Calculated properties

## KNiO9P3 (R3, No. 146), at a temperature of 600 K
r²SCAN+U results
wavenumber below which modes carry 50% of the heat in a polycrystal with 100 nm grains: 77 cm⁻¹
wavenumber below which modes carry 90% of the heat in a polycrystal with 100 nm grains: 698 cm⁻¹

## NaNdSe2 (R-3m, No. 166), at a temperature of 300 K
r²SCAN+rVV10 results
wavenumber below which modes carry 50% of the heat in a polycrystal with 100 nm grains: 69 cm⁻¹
wavenumber below which modes carry 90% of the heat in a polycrystal with 100 nm grains: 138 cm⁻¹

## ThFeAsN (P4/nmm), at 300 K
r²SCAN results
wavenumber below which modes carry 50% of the heat in a polycrystal with 100 nm grains: 84 cm⁻¹
wavenumber below which modes carry 90% of the heat in a polycrystal with 100 nm grains: 423 cm⁻¹

## CuInSe4Zn2 (I-42m, No. 121), at a temperature of 300 K
r²SCAN results
wavenumber below which modes carry 50% of the heat in a polycrystal with 100 nm grains: 48 cm⁻¹
wavenumber below which modes carry 90% of the heat in a polycrystal with 100 nm grains: 97 cm⁻¹

## GeLi4O4 (Cmcm, No. 63), at a temperature of 600 K
r²SCAN results
wavenumber below which modes carry 50% of the heat in a polycrystal with 100 nm grains: 105 cm⁻¹
wavenumber below which modes carry 90% of the heat in a polycrystal with 100 nm grains: 300 cm⁻¹

## Sr3Mn2O6 (I4/mmm), at 300 K
r²SCAN+U results
wavenumber below which modes carry 50% of the heat in a polycrystal with 100 nm grains: 105 cm⁻¹
wavenumber below which modes carry 90% of the heat in a polycrystal with 100 nm grains: 328 cm⁻¹

## Hg2WO4 (C2/c), at 600 K
r²SCAN+rVV10 results
wavenumber below which modes carry 50% of the heat in a polycrystal with 100 nm grains: 37 cm⁻¹
wavenumber below which modes carry 90% of the heat in a polycrystal with 100 nm grains: 598 cm⁻¹

## BaMg2O7Si2 (C2/c, No. 15), at a temperature of 600 K
r²SCAN results
wavenumber below which modes carry 50% of the heat in a polycrystal with 100 nm grains: 57 cm⁻¹
wavenumber below which modes carry 90% of the heat in a polycrystal with 100 nm grains: 411 cm⁻¹

## BaNiC2 (Amm2), at 600 K
r²SCAN results
wavenumber below which modes carry 50% of the heat in a polycrystal with 100 nm grains: 91 cm⁻¹
wavenumber below which modes carry 90% of the heat in a polycrystal with 100 nm grains: 303 cm⁻¹

## Fe2LaO6Sn (P1, No. 1), at a temperature of 300 K
r²SCAN+U results
wavenumber below which modes carry 50% of the heat in a polycrystal with 100 nm grains: 63 cm⁻¹
wavenumber below which modes carry 90% of the heat in a polycrystal with 100 nm grains: 217 cm⁻¹

## BiNi2O6Y (R3, No. 146), at a temperature of 600 K
r²SCAN+U results
wavenumber below which modes carry 50% of the heat in a polycrystal with 100 nm grains: 67 cm⁻¹
wavenumber below which modes carry 90% of the heat in a polycrystal with 100 nm grains: 147 cm⁻¹

## CdCeCsSe3 (Cmcm, No. 63), at a temperature of 300 K
r²SCAN+rVV10 results
wavenumber below which modes carry 50% of the heat in a polycrystal with 100 nm grains: 44 cm⁻¹
wavenumber below which modes carry 90% of the heat in a polycrystal with 100 nm grains: 132 cm⁻¹

## W3MoSe4S4 (P3m1), at 300 K
r²SCAN+rVV10 results
wavenumber below which modes carry 50% of the heat in a polycrystal with 100 nm grains: 100 cm⁻¹
wavenumber below which modes carry 90% of the heat in a polycrystal with 100 nm grains: 144 cm⁻¹

## CuO4SnZn (Imma, No. 74), at a temperature of 600 K
r²SCAN results
wavenumber below which modes carry 50% of the heat in a polycrystal with 100 nm grains: 80 cm⁻¹
wavenumber below which modes carry 90% of the heat in a polycrystal with 100 nm grains: 250 cm⁻¹

## CrInMnO4 (Imma, No. 74), at a temperature of 600 K
r²SCAN+U results
wavenumber below which modes carry 50% of the heat in a polycrystal with 100 nm grains: 80 cm⁻¹
wavenumber below which modes carry 90% of the heat in a polycrystal with 100 nm grains: 246 cm⁻¹

## GaLaSe2 (Cm, No. 8), at a temperature of 600 K
r²SCAN+rVV10 results
wavenumber below which modes carry 50% of the heat in a polycrystal with 100 nm grains: 49 cm⁻¹
wavenumber below which modes carry 90% of the heat in a polycrystal with 100 nm grains: 110 cm⁻¹

## GaN (P42/mnm), at 300 K
r²SCAN results
wavenumber below which modes carry 50% of the heat in a polycrystal with 100 nm grains: 149 cm⁻¹
wavenumber below which modes carry 90% of the heat in a polycrystal with 100 nm grains: 247 cm⁻¹

## CrNbSSe4 (P21/m, No. 11), at a temperature of 300 K
r²SCAN+rVV10 results
wavenumber below which modes carry 50% of the heat in a polycrystal with 100 nm grains: 65 cm⁻¹
wavenumber below which modes carry 90% of the heat in a polycrystal with 100 nm grains: 130 cm⁻¹

## AlI3O9 (P63, No. 173), at a temperature of 300 K
r²SCAN results
wavenumber below which modes carry 50% of the heat in a polycrystal with 100 nm grains: 47 cm⁻¹
wavenumber below which modes carry 90% of the heat in a polycrystal with 100 nm grains: 135 cm⁻¹

## Ga4O7Sr (Pmn21, No. 31), at a temperature of 300 K
r²SCAN results
wavenumber below which modes carry 50% of the heat in a polycrystal with 100 nm grains: 80 cm⁻¹
wavenumber below which modes carry 90% of the heat in a polycrystal with 100 nm grains: 370 cm⁻¹

## Na2O3Sn (C2/c, No. 15), at a temperature of 600 K
r²SCAN results
wavenumber below which modes carry 50% of the heat in a polycrystal with 100 nm grains: 83 cm⁻¹
wavenumber below which modes carry 90% of the heat in a polycrystal with 100 nm grains: 237 cm⁻¹

## alpha-quartz-type AsBO4, at a temperature of 300 K
r²SCAN results
wavenumber below which modes carry 50% of the heat in a polycrystal with 100 nm grains: 94 cm⁻¹
wavenumber below which modes carry 90% of the heat in a polycrystal with 100 nm grains: 206 cm⁻¹

## Ca2CdTeO6 (P21/c), at 300 K
r²SCAN results
wavenumber below which modes carry 50% of the heat in a polycrystal with 100 nm grains: 70 cm⁻¹
wavenumber below which modes carry 90% of the heat in a polycrystal with 100 nm grains: 284 cm⁻¹

## GaSeSi (R-3m, No. 166), at a temperature of 300 K
r²SCAN+rVV10 results
wavenumber below which modes carry 50% of the heat in a polycrystal with 100 nm grains: 78 cm⁻¹
wavenumber below which modes carry 90% of the heat in a polycrystal with 100 nm grains: 183 cm⁻¹

## Ba3In2P4 (C2/c, No. 15), at a temperature of 300 K
r²SCAN+rVV10 results
wavenumber below which modes carry 50% of the heat in a polycrystal with 100 nm grains: 38 cm⁻¹
wavenumber below which modes carry 90% of the heat in a polycrystal with 100 nm grains: 107 cm⁻¹

## GeLi2O4Rb2 (P-1, No. 2), at a temperature of 300 K
r²SCAN results
wavenumber below which modes carry 50% of the heat in a polycrystal with 100 nm grains: 45 cm⁻¹
wavenumber below which modes carry 90% of the heat in a polycrystal with 100 nm grains: 306 cm⁻¹

## BeCrCs2S4 (Fddd, No. 70), at a temperature of 300 K
r²SCAN+rVV10 results
wavenumber below which modes carry 50% of the heat in a polycrystal with 100 nm grains: 47 cm⁻¹
wavenumber below which modes carry 90% of the heat in a polycrystal with 100 nm grains: 233 cm⁻¹

## VSbSe3 (Pnma), at 600 K
r²SCAN+rVV10 results
wavenumber below which modes carry 50% of the heat in a polycrystal with 100 nm grains: 47 cm⁻¹
wavenumber below which modes carry 90% of the heat in a polycrystal with 100 nm grains: 112 cm⁻¹

## NbS3-I (P-1, No. 2), at a temperature of 300 K
r²SCAN+rVV10 results
wavenumber below which modes carry 50% of the heat in a polycrystal with 100 nm grains: 89 cm⁻¹
wavenumber below which modes carry 90% of the heat in a polycrystal with 100 nm grains: 155 cm⁻¹

## CdP4Si2Zn (I-4, No. 82), at a temperature of 600 K
r²SCAN results
wavenumber below which modes carry 50% of the heat in a polycrystal with 100 nm grains: 60 cm⁻¹
wavenumber below which modes carry 90% of the heat in a polycrystal with 100 nm grains: 193 cm⁻¹

## Bi2S6SnSr (R3, No. 146), at a temperature of 300 K
r²SCAN+rVV10 results
wavenumber below which modes carry 50% of the heat in a polycrystal with 100 nm grains: 35 cm⁻¹
wavenumber below which modes carry 90% of the heat in a polycrystal with 100 nm grains: 109 cm⁻¹

## Cd2Hg2MgTe5 (I-4m2, No. 119), at a temperature of 300 K
r²SCAN+rVV10 results
wavenumber below which modes carry 50% of the heat in a polycrystal with 100 nm grains: 43 cm⁻¹
wavenumber below which modes carry 90% of the heat in a polycrystal with 100 nm grains: 81 cm⁻¹